Calculated properties

compound, case, functional, remark, result
H-terminated Ge(110) (one H per surface Ge atom), "etch step (*Ge)(*GeH)2GeCl + Cl2(g) → (*Ge)(*GeH)GeCl2 + *GeHCl (Cl2 breaking the Ge-Ge chain bond), 1.36 nm² cell", HSE06-D3(BJ)//r2SCAN+rVV10, "not checked against measurements; a ligand bridges two atoms, which the equation doesn't show; other bonds change too", E(product) − E(separated reactants) -0.63 eV
Si at the Σ3 (112)[1-10] CTB in BCC W, "substituting for W, 1.36 solute atoms per nm²", DFT-r2SCAN, -, "shortest Si–W interatomic distance 2.66 Å; Bader charge of the Si solute -0.43 e; Δδ_n (normal expansion, relative to clean GB) -0.04 Å"
gas-phase ligand exchange MoHCp(CO)3 + Zn(C2H5)2 → Mo(C2H5)Cp(CO)3 + ZnH(C2H5), -, PBE0-D3(BJ)//ωB97X-D3(BJ), not checked against measurements; a lower saddle may exist, enthalpy barrier at 298 K with respect to the free reactants on the singlet potential energy surface 180.9 kJ/mol
clean monoclinic HfO2(001) surface, "surface O atom (bonded to Hf, and to C of the adsorbate; 0.7 Å above the adsorbate-free surface's top heavy atom) beside reacted hexafluoroacetylacetone (enol) (split into C5HF6O2 (on Hf and O) and H (on O)), coverage 0.95 per nm²", r2SCAN ΔSCF on r2SCAN+rVV10 geometries, "its lab check passed, but had no case like this; the surface is metastable, as it has a lower form; other products may be lower", "O 1s core-level binding energy (CLBE, from the surface's pre-adsorption vacuum level, aligned to one measured peak) 536.73 eV; O 1s relative binding energy (substrate line set to zero) 0.69 eV; O 1s initial-state shift vs. the substrate line 0.00 eV; screening component of the substrate-referenced oxygen 1s binding-energy shift 0.69 eV"
pristine MgO(100), "ordered monolayer of the thiol C6H6S (R-SH → RS* + H*, R = phenyl, H* on a surface anion), 4.55 molecules per nm², 2 per cell", rev-vdW-DF2, "this kind of calculation missed its lab check; such changes were mostly too negative; protons moved, so the layer isn't quite the equation's product", "ΔΦ (vacuum level shift, no band bending) 0.48 eV"
otherwise H-covered Si(110), "reaction PH2* + H* → PH* + H2(g) (elimination from an adsorbed fragment; the group's H leaves with the other site's H) at two bonded surface atoms (Ge-PH2 and Ge-H), 1.25 nm² cell", HSE06-D3(BJ)//r2SCAN+rVV10, "its k-points omit Γ, so the gap may be too wide", calculated HOMO–LUMO gap of the thin slab before reaction (including surface states) 2.47 eV; highest occupied level of the slab relative to the vacuum level before the reaction -5.53 eV; vacuum-referenced LUMO level of the slab prior to the reaction -3.05 eV; calculated thin-slab E_g at the TS including surface states 1.51 eV
single Zr adatom on the Pt(100) surface, -, transition-state theory on RPBE with r2SCAN+rVV10's prefactor, "the same calculation in r2SCAN+rVV10 missed its lab check on barriers; the prefactor is assumed, and may be tenfold off", surface exchange rate per path for the adatom at 25 °C 41000 s⁻¹; surface exchange rate per path for the adatom at 100 °C 1.6e+06 s⁻¹; surface exchange rate per path for the adatom at 250 °C 1e+08 s⁻¹; surface exchange rate per path for the adatom at 400 °C 9.9e+08 s⁻¹
amorphous In-Ga oxide (In:Ga = 3:1), "O atom (bonded to 4 In; 4.00 Å from the defect) at an O vacancy (charge +2; the missing O was bonded to 3 In and 1 Ga; nearest metals In at 1.9 Å, In at 2.2 Å, Ga at 2.4 Å, In at 2.6 Å and In at 3.3 Å)", HSE06 on r2SCAN geometries, "such values missed their lab check; a learned potential made the glass; the sign means little, as η is near 1", ¹⁷O NMR quadrupolar coupling parameter C_Q -2.49 MHz